First-principles data

GGA-PBE gives monoclinic LiScN2O7 [No. 5] (remark: without LO-TO splitting) a top optical phonon of 1080 cm-1.
r²SCAN predicts that cubic Li2CdPb [No. 225] (remark: without LO-TO splitting) has a top optical phonon of 284 cm-1.
r2SCAN+D4 gives L10 AgAu [P4/mmm] a calculated band gap of 0.0 eV.
r²SCAN predicts that K2ScBO4 [F-43m] (remark: doubtful) has a hole mass (harmonic mean over directions) of 1.715 m_e.
LDA (VWN) predicts that Co2NiSi6 [I4/mmm] has a density of states within about 0.2 eV of the Fermi level of 0.245 states/eV per atom.
vdW-DF-C09 predicts that 3R-WS2 ((0001) plane strained biaxially by -3.6%, remaining dimensions unchanged) has a calculated smallest direct gap of 2.103 eV. In experiments on unstrained WS2 (3R, R3m), the smallest direct gap is 2.06 eV (77 K, A exciton transition energy, exciton binding not added).
r2SCAN+rVV10 predicts that trigonal Ag2PbAsI [No. 156] has a volume of 27 Å³/atom.
GGA-PBEsol predicts that monoclinic W2Mo5 [No. 12] has a lattice constant a of 9.422 Å, a lattice constant b of 4.435 Å, a lattice constant c of 5.205 Å, a density of 13.01 g/cm³, a mean distance to the nearest neighbour of 2.715 Å and a β of the conventional cell of 95.69 °.